1. Ca2MgAuN in P4/mmm: r²SCAN ΔEf -0.8 eV/atom
2. potassium hexafluoroantimonate(V) (KSbF6) in R-3, fixed KUF6 cell: GGA-PBEsol average nearest-neighbor distance 2.034 Å, average nearest-neighbor distance at the 6-coordinate Sb site 1.908 Å
3. TiMnAgS4 in Imma: GGA-PBEsol shear sound speed (polycrystalline) 2.217 km/s, Debye temperature (elastic) 282.6 K
4. Fr2HfH6 in P-3m1: PET-MAD-S 1.6 (machine-learned potential) V/N 22 Å3/atom
5. C30H16N9 in P-1, at 1 GPa: r²SCAN highest spin magnetic moment among all atomic sites 0.093 μB
6. Cu2Mg2Cd3As4 in P-3m1: GGA-PBEsol ΔEf -0.1 eV/atom
7. V3TaO8 in R-3: TM net spin moment 0.3 μ_B/atom
8. BiZnCsBr6 in P-31c: r²SCAN directionally averaged hole effective mass (harmonic mean) 4.888 m₀
9. BaP2O4H4 in Ccce, under uniaxial strain of +1% in the [001] direction: rev-vdW-DF2 directionally averaged hole effective mass (harmonic mean) 1.507 m₀, energy difference ΔE with respect to the unstrained lattice 0.102 meV/atom, longitudinal stress in uniaxial tension (+) or compression (−) 0.442 GPa
10. Ga2ZnGeO6 in P-6m2: GGA-PBEsol V/N 11 Å3/atom
11. Cr2Os in Fd-3m: r²SCAN ΔEf 0.2 eV/atom
12. SO2 in Aea2: HSE06+D3 electron band mass 2.77 m₀
13. BiAgRbCs in Ama2: r²SCAN V/N 42 Å3/atom
14. Ba4N2BrI in R-3m: r2SCAN-L directionally averaged hole effective mass (harmonic mean) 1.830 m₀
15. Pt8Fe3 in C2/m: GGA-PBEsol longitudinal sound speed in the polycrystalline material 4.517 km/s, shear sound speed (polycrystalline) 2.237 km/s, Debye temperature (elastic) 308.3 K
16. Cr3Ni in Pm-3n, +1% biaxial strain in the (001) plane: r2SCAN+rVV10 average DOS within approximately ±0.2 eV of the Fermi level 1.411 states/eV per atom, energy difference ΔE with respect to the unstrained lattice 3.725 meV/atom, mean in-plane stress σ∥ (positive = tensile) 5.415 GPa
17. CuHg6 in R-3m: PBEsol+SOC average DOS within approximately ±0.2 eV of the Fermi level 0.304 states/eV per atom
18. Cu2KRb3As2 in Pm: PET-MAD-S 1.6+D3(BJ) (machine-learned potential) compression modulus 24 GPa
19. CoVSi in Pnma, sheared by +5.4% between the [100] and [010] axes: SevenNet-l3i5 (machine-learned potential) energy difference ΔE with respect to the unstrained lattice 11.22 meV/atom, tangential stress 5.508 GPa
20. GaInB4 in Immm: MS2 (remark: doubtful: it includes the strain energy of another functional's geometry) ΔEf 0.4 eV/atom
21. NbVRu3Sn2 in R3m: r²SCAN density ρ 9.617 g/cm^3, average nearest-neighbor distance 2.649 Å, a-axis lattice constant 4.376 Å, c-axis lattice parameter 21.38 Å, average distance from the Sn site to the atoms in its nearest-neighbour shell 2.895 Å
22. ScMnO3 in P21/c: GGA-PBEsol (remark: not the ground state) V/N 10 Å3/atom
23. NiCuAl2 in P4/mmm: PET-OMat-S (machine-learned potential) softest optical mode frequency at q = 0 (negative if unstable) 145.2 cm-1
24. NaCs2SbF6 in Fm-3m: HSE06 density ρ 4.542 g/cm^3, average nearest-neighbor distance 2.427 Å, a-axis lattice constant 9.154 Å, average nearest-neighbor distance at the 6-coordinate Na site 2.374 Å